r2SCAN+rVV10 run on N dangling bond (backed by three Ga) near the interface of Si3N4 on the polar faces of GaN, 0.9 Å into the GaN from interface 2, the N face, (000-1), of GaN against Si3N4, total charge 0, reaction: N• + H2 → N-H + H (remark: one path at one site in one model; the released atom ends up bonded, not free; not checked against measurements) finished: energy of the transition state relative to the neutral dangling bond alone and H2 in the gas = 0.68 eV, energy of the final state relative to the neutral dangling bond alone and H2 in the gas = -0.40 eV, reaction energy from separated reactants to separated products = 0.01 eV